[HSE06 ΔSCF on r2SCAN+rVV10 geometries] OH-terminated α-cristobalite SiO₂(101) bearing 4.9 single Si–OH groups per square nanometer, C atom (in CH4Cl2HfN; bonded to 3 H and N) of the adsorbed product of the step O-HfCl3* + MeNH2 → O-HfCl2(NHMe)* + HCl (earlier: HfCl4 binds at O-H and loses Cl as HCl), surface coverage 0.61 nm⁻² (remark: its lab check passed, but had no case like this; the product may have lower forms): core-level C 1s binding energy (from the vacuum level of the adsorbate-free surface, calibrated to one measured line) = 291.12 eV